Computed values

Crystal	Space group	Case	Method	Remark	A_iso(¹³C) [MHz]	Axial component b of the carbon-13 hyperfine tensor (A∥ = a + 2b) [MHz]
C (carbon)	No. 227	Y_{C}, charge 0, spin 1/2, about Cs symmetry, nucleus: C with 4 C at 1.51 to 1.56 Å, 2.2 Å from the atom with the most spin, mean of 2 alike	r2SCAN on HSE06 geometries	in a test radical the isotropic part was over 25% off the all-electron value	27.0	2.71
4H-silicon carbide	-	Cl_{C}–Sc_{Si} pair, 4H polytype, charge +1, spin 1/2, on the quasi-cubic site of C and the quasi-cubic site of Si, about Cs symmetry, nucleus: C with 4 Si at 1.87 to 1.89 Å, 4.37 Å from the atom with the most spin, mean of 2 alike	r2SCAN on HSE06 geometries	in a test radical the isotropic part was over 25% off the all-electron value	36.3	1.22